Formula	Symmetry	Theory	Volume [Å³/atom]
FeRhAs2	Pmn2_1	PET-OMat-S (machine-learned potential)	14.7
ZrSc2Pt3Zn3	Amm2	PET-OMAD-S (machine-learned potential)	16.9
KCdSbCl6	P312	MACE-MPA-0 (machine-learned potential)	33.0
K5RbBr6	Cm	LDA	33.4